Computed values

Task: estimate the GGA-PBEsol result for 2 ML of pseudomorphic Rh on Ru(0001) (remark: the added element's arrangement is assumed).
Answer: Rh d-band center relative to E_F, topmost layer -1.79 eV

Q: What does GGA-PBEsol give for Rh(111) under 3% of biaxial compression?
A: The Rh d-band center relative to E_F, topmost layer is -2.06 eV.

Task: estimate the r²SCAN+rVV10 result for 2 ML of pseudomorphic Rh on Cu(111) (remark: the slab's magnetism may be an artefact; the added element's arrangement is assumed).
Answer: Rh d-band center relative to E_F, topmost layer -2.21 eV